PbCdSn<sub>2</sub>Te<sub>4</sub> (P2/m), neutral Te-on-Pb antisite (Te<sub>Pb</sub>), calculated in a cell of 32 atoms by r2SCAN -> average outward breathing displacement of the defect's nearest neighbours 0.019 Å, displacement d<sub>max</sub> of the most displaced host atom 0.093 Å
IrPt7 (Fm-3m), neutral Ir-on-Pt antisite (next to 2 Ir and 10 Pt), 32-atom cell by r2SCAN -> average outward breathing displacement of the defect's nearest neighbours -0.023 Å, displacement d<sub>max</sub> of the most displaced host atom 0.043 Å
Si3CGe2 (Imm2), neutral C vacancy, 30-atom cell by r2SCAN -> average outward breathing displacement of the defect's nearest neighbours -0.076 Å, displacement d<sub>max</sub> of the most displaced host atom 0.480 Å
Mg<sub>2</sub>ZrO<sub>4</sub> (C2/m), neutral vacancy on the Zr sublattice (V<sub>Zr</sub>), calculated in a cell of 42 atoms by HSE06 -> average outward breathing displacement of the defect's nearest neighbours 0.194 Å, displacement d<sub>max</sub> of the most displaced host atom 0.263 Å
Mg<sub>2</sub>ScSn (P4/mmm), neutral vacancy on the Sc sublattice (V<sub>Sc</sub>), calculated in a cell of 32 atoms by r2SCAN -> average outward breathing displacement of the defect's nearest neighbours -0.076 Å, displacement d<sub>max</sub> of the most displaced host atom 0.146 Å
ScAg<sub>2</sub>Sb (P4/mmm), neutral vacancy on the Sb sublattice (V<sub>Sb</sub>), calculated in a cell of 32 atoms by r2SCAN -> average outward breathing displacement of the defect's nearest neighbours -0.084 Å, displacement d<sub>max</sub> of the most displaced host atom 0.116 Å
Nb4MoGe3 (C2/c), neutral Mo-on-Ge antisite (next to 2 Ge and 8 Nb), 32-atom cell by r2SCAN -> average outward breathing displacement of the defect's nearest neighbours 0.007 Å, displacement d<sub>max</sub> of the most displaced host atom 0.045 Å
SrY<sub>2</sub>Al<sub>9</sub> (R-3m), neutral vacancy on the Sr sublattice (V<sub>Sr</sub>), calculated in a cell of 48 atoms by r2SCAN -> average outward breathing displacement of the defect's nearest neighbours -0.082 Å, displacement d<sub>max</sub> of the most displaced host atom 0.350 Å
CuMnSeTe (Cm), neutral vacancy on the Se sublattice (V<sub>Se</sub>), calculated in a cell of 32 atoms by PBEsol -> average outward breathing displacement of the defect's nearest neighbours -0.654 Å, displacement d<sub>max</sub> of the most displaced host atom 0.812 Å
Pt<sub>5</sub>TlP (P4/mmm), neutral Tl-on-P antisite (Tl<sub>P</sub>), calculated in a cell of 28 atoms by r2SCAN -> average outward breathing displacement of the defect's nearest neighbours 0.187 Å, displacement d<sub>max</sub> of the most displaced host atom 0.189 Å
LaY2Ga6 (P-31m), neutral La-on-Y antisite, 27-atom cell by r2SCAN -> average outward breathing displacement of the defect's nearest neighbours 0.029 Å, displacement d<sub>max</sub> of the most displaced host atom 0.035 Å
PdNi<sub>7</sub>Ge<sub>2</sub>Si<sub>6</sub> (Pm), neutral vacancy on the Ni sublattice (V<sub>Ni</sub>) (next to 2 Ni, 2 Pd and 6 Si), calculated in a cell of 32 atoms by r2SCAN -> average outward breathing displacement of the defect's nearest neighbours -0.039 Å, displacement d<sub>max</sub> of the most displaced host atom 0.126 Å
Ti<sub>4</sub>C<sub>2</sub>AsSe (P-6m2), neutral vacancy on the Ti sublattice (V<sub>Ti</sub>) (site 2 of 2), calculated in a cell of 32 atoms by r2SCAN -> average outward breathing displacement of the defect's nearest neighbours 0.124 Å, displacement d<sub>max</sub> of the most displaced host atom 0.126 Å
TaWS<sub>2</sub>Se<sub>2</sub> (P3m1), neutral S-on-W antisite (S<sub>W</sub>), calculated in a cell of 24 atoms by r2SCAN+D3(BJ) -> average outward breathing displacement of the defect's nearest neighbours 0.105 Å, displacement d<sub>max</sub> of the most displaced host atom 0.187 Å
Al<sub>2</sub>GaB<sub>3</sub>N<sub>6</sub> (P31m), neutral vacancy on the B sublattice (V<sub>B</sub>), calculated in a cell of 36 atoms by r2SCAN -> average outward breathing displacement of the defect's nearest neighbours 0.093 Å, displacement d<sub>max</sub> of the most displaced host atom 0.388 Å
Mg<sub>2</sub>RuGa<sub>3</sub> (R-3m), neutral vacancy on the Mg sublattice (V<sub>Mg</sub>), calculated in a cell of 24 atoms by r2SCAN -> average outward breathing displacement of the defect's nearest neighbours -0.021 Å, displacement d<sub>max</sub> of the most displaced host atom 0.118 Å
CaCu<sub>2</sub>Zn<sub>2</sub> (I4/mmm), neutral vacancy on the Zn sublattice (V<sub>Zn</sub>) (5-fold site), calculated in a cell of 30 atoms by r2SCAN -> average outward breathing displacement of the defect's nearest neighbours -0.271 Å, displacement d<sub>max</sub> of the most displaced host atom 0.354 Å
Ag<sub>5</sub>ZnIn (P4/mmm), neutral vacancy on the Zn sublattice (V<sub>Zn</sub>), calculated in a cell of 28 atoms by r2SCAN -> average outward breathing displacement of the defect's nearest neighbours -0.116 Å, displacement d<sub>max</sub> of the most displaced host atom 0.116 Å
Pd<sub>5</sub>AuIn<sub>2</sub> (I4/mmm), neutral vacancy on the Au sublattice (V<sub>Au</sub>), calculated in a cell of 32 atoms by r2SCAN -> average outward breathing displacement of the defect's nearest neighbours -0.050 Å, displacement d<sub>max</sub> of the most displaced host atom 0.095 Å
Ni2AuIn (P4/mmm), neutral In-on-Au antisite, 32-atom cell by r2SCAN -> average outward breathing displacement of the defect's nearest neighbours 0.011 Å, displacement d<sub>max</sub> of the most displaced host atom 0.069 Å
CoNiGe (Pmc2<sub>1</sub>), neutral vacancy on the Ge sublattice (V<sub>Ge</sub>) (next to 3 Co and 7 Ni), calculated in a cell of 24 atoms by PBEsol -> average outward breathing displacement of the defect's nearest neighbours -0.093 Å, displacement d<sub>max</sub> of the most displaced host atom 0.608 Å
Mg3Cu8In (Cm), neutral Cu-on-Mg antisite (next to 12 Cu, 1 In and 3 Mg), 36-atom cell by PBEsol -> average outward breathing displacement of the defect's nearest neighbours -0.040 Å, displacement d<sub>max</sub> of the most displaced host atom 0.137 Å
In3PAs2 (P21), neutral As vacancy (site 2 of 2), 24-atom cell by r2SCAN -> average outward breathing displacement of the defect's nearest neighbours -0.161 Å, displacement d<sub>max</sub> of the most displaced host atom 0.611 Å
In8TeS2Se5 (P3m1), neutral Se vacancy (site 5 of 5), 48-atom cell by r2SCAN+D3(BJ) -> average outward breathing displacement of the defect's nearest neighbours -0.427 Å, displacement d<sub>max</sub> of the most displaced host atom 0.427 Å
La<sub>6</sub>SiP<sub>2</sub>S<sub>3</sub> (C2/m), neutral vacancy on the La sublattice (V<sub>La</sub>) (next to 2 P, 3 S and 1 Si), calculated in a cell of 36 atoms by r2SCAN -> average outward breathing displacement of the defect's nearest neighbours 0.135 Å, displacement d<sub>max</sub> of the most displaced host atom 0.187 Å
ScAgGa (P31m), neutral vacancy on the Ga sublattice (V<sub>Ga</sub>), calculated in a cell of 27 atoms by r2SCAN -> average outward breathing displacement of the defect's nearest neighbours -0.054 Å, displacement d<sub>max</sub> of the most displaced host atom 0.265 Å
Nb<sub>5</sub>Ru<sub>3</sub> (P4/mmm), neutral vacancy on the Ru sublattice (V<sub>Ru</sub>) (site 2 of 2), calculated in a cell of 32 atoms by r2SCAN -> average outward breathing displacement of the defect's nearest neighbours -0.073 Å, displacement d<sub>max</sub> of the most displaced host atom 0.081 Å
Ta<sub>2</sub>Sn<sub>3</sub>SSe<sub>9</sub> (P3m1), neutral vacancy on the Ta sublattice (V<sub>Ta</sub>) (site 1 of 2), calculated in a cell of 45 atoms by r2SCAN+D3(BJ) -> average outward breathing displacement of the defect's nearest neighbours -0.023 Å, displacement d<sub>max</sub> of the most displaced host atom 0.191 Å
Mn<sub>2</sub>Fe<sub>3</sub>Ni<sub>3</sub> (P4mm), neutral vacancy on the Ni sublattice (V<sub>Ni</sub>) (next to 4 Fe, 4 Mn and 4 Ni), calculated in a cell of 32 atoms by r2SCAN -> average outward breathing displacement of the defect's nearest neighbours 0.001 Å, displacement d<sub>max</sub> of the most displaced host atom 0.043 Å
YAu<sub>8</sub>Al<sub>4</sub> (P-1), neutral vacancy on the Al sublattice (V<sub>Al</sub>), calculated in a cell of 26 atoms by r2SCAN -> average outward breathing displacement of the defect's nearest neighbours -0.049 Å, displacement d<sub>max</sub> of the most displaced host atom 0.150 Å
Sc<sub>2</sub>MnNiO<sub>6</sub> (P2<sub>1</sub>/c), neutral vacancy on the Ni sublattice (V<sub>Ni</sub>), calculated in a cell of 40 atoms by r2SCAN (remark: not the ground state) -> average outward breathing displacement of the defect's nearest neighbours 0.046 Å, displacement d<sub>max</sub> of the most displaced host atom 0.335 Å
ScCu9Al2 (C2/m), neutral Al-on-Cu antisite (7-fold site), 36-atom cell by r2SCAN -> average outward breathing displacement of the defect's nearest neighbours 0.003 Å, displacement d<sub>max</sub> of the most displaced host atom 0.112 Å